Compound & Space group & Case & Functional & Remark & Result \\
\hline
Dy3AgGeS7 & P63 & Ge on Dy's site, in the growth that favours it most & r2SCAN with HSE06 band edges & further charges may be stable & formation energy at the VBM for charge state 0 1.49 eV; formation energy at the VBM for charge state -1 2.18 eV \\
Ba$_{6}$Te$_{3}$SeS$_{2}$ & C2/m & N on the Se site & r2SCAN+rVV10 with HSE06 band edges & - & number of unpaired electrons in the +1 charge state 2; number of unpaired electrons in the 0 charge state 1; number of unpaired electrons in the -1 charge state 0.00 \\
monoclinic Ga$_{2}$CaO$_{4}$ & - & electron self-trapping & DFT-r2SCAN & no self-trapped carrier was found & trapping energy E$_{trap}$ 0.00 eV \\
(110)-oriented Ru$_{5}$Ta$_{3}$B$_{2}$ surface & P4/mbm & top layer a half-occupied layer of Ru, then B & DFT-r2SCAN & - & WF 4.15 eV \\
Fe3Co4Ge & P4/mmm & (101) surface, ending in half a plane of FeGe over 2 Co & DFT-r2SCAN & - & local moment on the iron atoms nearest the surface 3.19 μ_B; local moment on the cobalt atoms nearest the surface 1.81 μ_B \\
zinc-blende GaSb & F$\bar{4}$3m & interstitial N diffusion, q = -1 & DFT-HSE06 & r2SCAN's barrier changed by -0.35 eV from the smaller supercell to the larger, so it may not be converged in the cell's size; The final single points moved r2SCAN's barrier by +0.31 eV, so it depends on the k-points, or on which electronic state a run finds & 3D migration barrier 1.27 eV \\
(111)-oriented Ga$_{2}$Ti$_{6}$O surface & Fm$\bar{3}$m & top layer a half-occupied layer of O, then Ti$_{3}$Ga, from the bulk band edges & DFT-HSE06 & - & VBM depth below vacuum 4.64 eV \\
SnHgCa & P6$_{3}$mc & migration of the Ca vacancy, path: the easiest that leads in all three directions & r2SCAN on a learned potential's paths & - & energy barrier for 3D migration 1.80 eV \\
polar orthorhombic HfO$_{2}$ & Pca2$_{1}$ & interstitial Ag diffusion, q = 0, unpaired electrons: 1 & DFT-HSE06 & - & barrier to migration in the [0 0 1] direction 1.20 eV \\
LaTlGeSe$_{4}$ & Pbca & Tl vacancy & r2SCAN+rVV10 with HSE06 band edges & further charges may be stable & (0/-) charge transition level above the VBM 0.10 eV; (0/-) charge transition level below the CBM 1.89 eV \\
(011)-oriented PdRb$_{2}$Se$_{2}$ surface & Immm & top layer Rb, then Se, from the bulk band edges & DFT-HSE06 & - & electron affinity (EA) 1.90 eV \\
(103)-oriented CoMnLaGe$_{2}$ surface & I$\bar{4}$m2 & top layer Mn, then Ge & DFT-r2SCAN & - & WF 3.57 eV \\